First-principles data

We ran sX-LDA on a BaSrBiAt(11-20) slab in R3m, No. 160 (5.0 Å thick) and found that its electron affinity is 2.75 eV.

We ran MS0 on ZrGeO4 in I41/amd (remark: doubtful: it includes the strain energy of another functional's geometry) and found that its formation energy from the elements is -2.78 eV/atom.

When the (100) surface of Sr2MgSb2 in Cmc21 (9.5 Å film) is calculated with HISS (remark: doubtful: it includes the strain energy of another functional's geometry), the E_surf is 0.79 J m-2.

We ran DFT (r2SCAN) on germanium on the aluminum site (Ge_Al) (site 5 of 5) in In₂GaAl₅As₈ in Pm, No. 6 (1 of 10 replaced) and found that its energy of substitution is 1.99 eV.

When a thin film exposing the (001) face of MgV₅Ru₆ (~13 Å thick ({110} of the parent cubic lattice), outermost Ru replaced by Fe) is calculated with DFT (PBEsol) (remark: doubtful), the magnetic moment per atom is 0.07 μB per atom.

We ran optB88-vdW on Ta₃Sn in Pm-3n, No. 223 and found that its density of states N(E) averaged over approximately E_F ± 0.4 eV is 1.055 states/eV per atom.

We ran DFT (LDA) on a ZrNiSi₂(0 0 1) slab in Cmcm, No. 63 (5.7 Å thick) and found that its work function Φ is 4.69 eV.

When SrCo2Al9 in P6/mmm is calculated with DFT (PBEsol), the density of states N(E) averaged over approximately E_F ± 0.4 eV is 0.213 states/eV per atom.

When a neutral germanium-on-magnesium antisite defect (Ge_Mg) in Mg₂GeSi₂O₈ in C2/m, No. 12 (supercell size: 26 atoms) is calculated with DSH, the calculated largest energy gap near the Fermi level is 4.279 eV and the calculated gap between the highest occupied and lowest unoccupied levels is 4.279 eV.

When Hf₄Zr₂S₃ in P-1, No. 2 is calculated with PET-MAD-S 1.6 (machine-learned potential), the formation energy from the elements is -1.21 eV/atom.

When a thin film exposing the (10-10) face of La₃In₂Ge (thickness ≈ 9 Å, indices referred to the ordered cell, Ga substituted for the outermost In) is calculated with hybrid DFT (HSE06), the calculated VBM–CBM gap is 0.00 eV.

When CdZn₃STe₃ in Pmm2, No. 25 is calculated with Stillinger-Weber (force field), the volume per atom is 27.3 A^3/atom.

We ran optB88-vdW on Sr₂P in Fd-3m, No. 227 and found that its density of states N(E) averaged over approximately E_F ± 0.4 eV is 0.295 states/eV per atom.

When a neutral phosphorus-on-arsenic antisite defect (P_As) in Al₃PAsSb in C222, No. 21 (72-atom simulation cell, with respect to the elemental phases) is calculated with SevenNet-l3i5 (machine-learned potential), the E_form is -0.20 eV.

We ran vdW-DF-C09 on Mg₄Zn₃CdS₈ in P1, No. 1 (remark: doubtful: it includes the strain energy of another functional's geometry) and found that its mixing enthalpy with respect to Cm MgCdS₂ and Cm MgZnS₂ is 1.555 meV atom⁻¹.

When a neutral germanium-on-lithium antisite defect (Ge_Li) in Li₂PbGeSe₄ in I-42m, No. 121 (32-atom simulation cell, with respect to the elemental phases) is calculated with hybrid DFT (HSE06) (remark: doubtful: it includes the strain energy of another functional's geometry), the E_form is 3.85 eV.